Computed values

Formula  Space group  Theory  Result
Sr4CrMoO8  C2/m  r2SCAN+U  C11 239 GPa; C12 77.4 GPa; C13 102 GPa; C22 251 GPa; C23 77.2 GPa; C33 239 GPa
TmAlB4  Pbam  r2SCAN meta-GGA  C11 526 GPa; C12 67.8 GPa; C13 43.5 GPa; C22 526 GPa; C23 49.0 GPa; C33 355 GPa
Ba3Cd2As4  C2/m  r2SCAN+rVV10  C44 33.5 GPa; C55 30.3 GPa; C66 24.6 GPa; C15 3.9 GPa; C25 -1.0 GPa; C35 4.8 GPa
Zn2NI  Pnma  r2SCAN meta-GGA  C11 111 GPa; C12 39.0 GPa; C13 51.4 GPa; C22 121 GPa; C23 48.6 GPa; C33 72.3 GPa
Ba2Ag5Al5  Amm2  r2SCAN meta-GGA  C11 118 GPa; C12 33.0 GPa; C13 44.3 GPa; C22 100 GPa; C23 45.0 GPa; C33 96.1 GPa
NbS4I  C2/c  r2SCAN+rVV10  C11 24.1 GPa; C12 7.8 GPa; C13 18.9 GPa; C22 27.7 GPa; C23 7.7 GPa; C33 123 GPa
Mg3Ag4Al4  Immm  r2SCAN meta-GGA  C44 12.4 GPa; C55 19.0 GPa; C66 35.5 GPa
TiNbSe4  C2/m  r2SCAN+rVV10  C11 46.0 GPa; C12 20.0 GPa; C13 24.9 GPa; C22 137 GPa; C23 21.3 GPa; C33 109 GPa
Y3Ga9Al2  Immm  r2SCAN meta-GGA  C11 131 GPa; C12 61.1 GPa; C13 61.7 GPa; C22 119 GPa; C23 54.7 GPa; C33 110 GPa
GaSnS2  I4/mcm  r2SCAN meta-GGA  C11 68.2 GPa; C12 29.8 GPa; C13 17.8 GPa; C33 115 GPa; C44 9.6 GPa; C66 4.2 GPa
LaRhCu  Imma  r2SCAN meta-GGA  C44 33.3 GPa; C55 34.1 GPa; C66 7.1 GPa
YCoAl4  Pmma  r2SCAN meta-GGA  C11 172 GPa; C12 72.4 GPa; C13 52.6 GPa; C22 206 GPa; C23 56.2 GPa; C33 199 GPa